Simulation summary

Y$_4$C$_2$F in R$\bar{3}$m, (0001)-oriented surface by r2SCAN -> surface energy 0.39 J/m²
SrPd2Sb2 in P4/nmm, (111) surface by r2SCAN -> surface energy 0.74 J/m²
SrCrO4 in I41/a, (114) surface, no spin by r2SCAN (remark: perhaps lowered by a distortion) -> surface energy 0.54 J/m²
Ca2InTaO6 in R3, (10-14) surface by r2SCAN (remark: may be polar) -> surface energy 1.58 J/m²
Fe4Al in I4/m, (310) surface by r2SCAN -> surface energy 2.18 J/m²
Zr$_4$CoN$_2$ in Cmcm, (023)-oriented surface by r2SCAN -> surface energy 2.04 J/m²
ThAl$_4$Si$_2$ in Cmmm, (130)-oriented surface by r2SCAN -> surface energy 1.03 J/m²
AsTeSe3 in P21/m, (101) surface by r²SCAN+rVV10 (remark: perhaps lowered by a distortion) -> surface energy 0.19 J/m²